Simulation summary

Crystal  Symmetry  System  Functional  Remark  Result  expt.
β-Ag2Te  P21/c  +1.5% biaxial strain in the (001) plane  LDA  -  DOS within ~0.4 eV of EF 0.151 states/eV per atom  -
GePt8Si7  Pm, no. 6  -2% uniaxial strain along [001]  PBEsol  -  DOS within ~0.4 eV of EF 0.251 states/eV per atom; energy difference ΔE with respect to the unstrained lattice 3.995 meV atom⁻¹; uniaxial stress σ (positive in tension) -4.137 GPa  -
Ti3C2Sn  P63/mmc  on the lattice of Ti3C2Ge  PBEsol  -  DOS within ~0.4 eV of EF 0.292 states/eV per atom  -
Nb3O9Pb2Sn  P-3m1, no. 164  +2% uniaxial strain along [11-20], other dimensions held  PBEsol  -  DOS within ~0.4 eV of EF 0.362 states/eV per atom; energy difference ΔE with respect to the unstrained lattice 3.907 meV atom⁻¹; uniaxial stress σ (positive in tension) 4.769 GPa  -
Ge3Ni4Pt3Si  P3m1, no. 156  -0.8% biaxial strain in the (0001) plane  PBEsol  -  DOS within ~0.4 eV of EF 0.435 states/eV per atom; energy difference ΔE with respect to the unstrained lattice 0.963 meV atom⁻¹; half-trace of the in-plane stress tensor (compression negative) -1.324 GPa  -
Mo3S6Se2Ta  Pm, no. 6  +2% biaxial strain in the (001) plane  optB88-vdW  doubtful  DOS within ~0.4 eV of EF 0.243 states/eV per atom  -
AuIn4Ni7  P-6m2, no. 187  at 8 GPa  PBE  -  DOS within ~0.4 eV of EF 0.640 states/eV per atom  -
Ca3LaGe8  P-4m2  -0.5% biaxial strain in the (100) plane  PW91  -  DOS within ~0.4 eV of EF 0.306 states/eV per atom  -
FKNb4O5  P4/mmm, no. 123  +5.4% shear strain between [100] and [001]  r2SCAN+rVV10  -  DOS within ~0.4 eV of EF 0.205 states/eV per atom  -
C7GeSi8  Pm, no. 6  +1.5% uniaxial strain along [010]  PBE+D3  -  DOS within ~0.4 eV of EF 0.068 states/eV per atom  -
Co6Fe6NiPt  P4mm, no. 99  at 4 GPa  PBE  -  DOS within ~0.4 eV of EF 0.853 states/eV per atom; spin polarisation near the Fermi level -58.91 %; maximum local spin moment 2.776 μB  -
Nb2O8TiV  C2/m, no. 12  +3% shear strain between [010] and [001]  PBEsol  -  DOS within ~0.4 eV of EF 0.462 states/eV per atom; spin polarisation near the Fermi level 52.93 %; maximum local spin moment 1.597 μB; energy difference ΔE with respect to the unstrained lattice 3.035 meV atom⁻¹; shearing stress 2.978 GPa  -
Pt6CoNiSi8  Cm  +3% biaxial strain in the (001) plane, other dimensions held  PBE  -  DOS within ~0.4 eV of EF 0.314 states/eV per atom; energy difference ΔE with respect to the unstrained lattice 30.14 meV atom⁻¹; half-trace of the in-plane stress tensor (compression negative) 10.05 GPa  -
Ge4LaLuRu6  P6/mmm, no. 191  at 3 GPa  r2SCAN  -  DOS within ~0.4 eV of EF 0.829 states/eV per atom  -
MoNbSe8W2  Pmm2, no. 25  -3.6% uniaxial strain along [001]  GFN1-xTB (tight binding)  doubtful: the average over energy may be far from the value at the Fermi level itself, and can even change the other way  DOS within ~0.4 eV of EF 0.319 states/eV per atom  -
Na8IrPtO8  P4/m  +3.6% uniaxial strain along [110]  vdW-DF2  doubtful: a missing or small moment may come from starting with too little spin, or none  DOS within ~0.4 eV of EF 0.751 states/eV per atom  -
CoNi4Si10  C2/m  -1.5% uniaxial strain along [010]  PBE  -  DOS within ~0.4 eV of EF 0.239 states/eV per atom; energy difference ΔE with respect to the unstrained lattice 1.765 meV atom⁻¹; uniaxial stress σ (positive in tension) -2.704 GPa  -
Fe2Co6NiSi3  I4/mmm  +2% uniaxial strain along [100]  vdW-DF-cx  -  DOS within ~0.4 eV of EF 0.927 states/eV per atom; spin polarisation near the Fermi level -44.79 %; maximum local spin moment 2.755 μB  -
AsNi2P  Amm2, no. 38  -  PBE  -  DOS within ~0.4 eV of EF 0.535 states/eV per atom  -
IrO2  Pa-3, no. 205  -  PBE  -  DOS within ~0.4 eV of EF 0.624 states/eV per atom  -
CaIn10Rh2Zr  Pmmm, no. 47  -3.6% uniaxial strain along [001], other dimensions held  optB88-vdW  -  DOS within ~0.4 eV of EF 0.406 states/eV per atom; energy difference ΔE with respect to the unstrained lattice 10.98 meV atom⁻¹; uniaxial stress σ (positive in tension) -4.491 GPa  -
Al7Mo6  R-3m, no. 166  -0.8% uniaxial strain along [11-20]  PBEsol  -  DOS within ~0.4 eV of EF 0.562 states/eV per atom; energy difference ΔE with respect to the unstrained lattice 0.926 meV atom⁻¹; uniaxial stress σ (positive in tension) -2.392 GPa  -
MnNi3  P4/mmm, no. 123  +1.6% uniaxial strain along [001], other dimensions held  PBE  doubtful  DOS within ~0.4 eV of EF 1.393 states/eV per atom  -
Ni7Al2Ga2  P-6m2  -  PBEsol  -  DOS within ~0.4 eV of EF 0.651 states/eV per atom  -
VMo2N3  P63/mmc  -  r2SCAN  -  DOS within ~0.4 eV of EF 0.454 states/eV per atom  -
orthorhombic FeSe  Cmme, no. 67  -1.5% biaxial strain in the (001) plane  LDA  -  DOS within ~0.4 eV of EF 0.731 states/eV per atom; maximum local spin moment 1.508 μB  -
CsCl-type MnZn  -  -3.6% biaxial strain in the (001) plane  LDA  -  DOS within ~0.4 eV of EF 0.742 states/eV per atom; maximum local spin moment 3.102 μB  unstrained Mn0.50Zn0.50 (alloy, β1, CsCl type, Pm-3m): ordered moment = 3.4 μB (for Mn, canted, total Mn moment, neutron diffraction)
Pb6O  P-31c  -3% biaxial strain in the (0001) plane, other dimensions held  revPBE  -  DOS within ~0.4 eV of EF 0.431 states/eV per atom  -
C2N4Ti3Zr3  Cm, no. 8  -  r2SCAN+rVV10  -  DOS within ~0.4 eV of EF 0.331 states/eV per atom  -
Ge3Mo2Si5V2  Amm2, no. 38  -  LDA (VWN)  -  DOS within ~0.4 eV of EF 0.360 states/eV per atom  -
GdFeO3-type BiNiO3  -  -  LDA  -  DOS within ~0.4 eV of EF 0.465 states/eV per atom  -
La3Sn4  Cmcm, no. 63  -  r2SCAN+SOC  -  DOS within ~0.4 eV of EF 0.441 states/eV per atom  -